Compound, Symmetry, System, Theory, Result
delafossite CuInO2, R-3m, "(11-20) surface, 10.1 Å film", PBE, electron affinity χ 4.4 eV
NiAl (11-20), "R-3m, no. 166", 8.2 Å film, MACE-MPA-0 (machine-learned potential), surface formation energy 1.6 J m⁻²
SrCaPBr (110), "P4/mmm, no. 123", 12.3 Å film, PBE, ionization potential 2.8 eV
ZrGeO4, Cmmm, "(010) surface, 10.0 Å film", r2SCAN, ionization potential 7.2 eV